Simulation summary

r2SCAN+rVV10 predicts that the reaction AlH3(NMe3) → AlH2(NMe3)* + H* (AlH3(NMe3) = trihydrido(trimethylamine)aluminium) at a full inhibitor layer of aniline (bound by aniline → C6H6N* + ½ H2; 1.9 per nm²), less one molecule per cell, on bare Ru(0001) (1.57 nm² cell) has a reacting Al-H distance at the transition state of 2.49 Å and a reacting H-Ru distance at the transition state of 1.67 Å.